| compound | space group | functional | largest atom-resolved magnetic moment [μ_B] | saturation magnetisation μ_0M_s [T] | abs((N_↑ − N_↓)/(N_↑ + N_↓)) at EF [%] | energy of the lowest non-ferromagnetic order relative to the ferromagnetic state [meV per magnetic atom] | experimental value |
|---|---|---|---|---|---|---|---|
| B20 MnSi | P213 | optB86b-vdW | 0.96 | 0.49 | 48 | 24 | ordered moment = 0.4 μB (cubic B20, for Mn, helimagnetic ordered state), saturation magnetisation = 0.205 T (B20, bulk) |